{"compound": "Mo₈Pd₇Nb₄Se₈S₁₆", "space_group": "#160", "method": "r²SCAN", "formation energy from the elements [eV per atom]": -0.76}
{"compound": "Y₂(CN₂)₃ (yttrium carbodiimide)", "space_group": "#167", "method": "r²SCAN", "formation energy from the elements [eV per atom]": -0.93}
{"compound": "ordered Sn₀.₅Ge₀.₅Se", "space_group": "#160", "method": "r2SCAN+rVV10", "formation energy from the elements [eV per atom]": -0.30}
{"compound": "Pd₅Mg₄Sb₄", "space_group": "#160", "method": "r2SCAN+rVV10", "formation energy from the elements [eV per atom]": -0.63}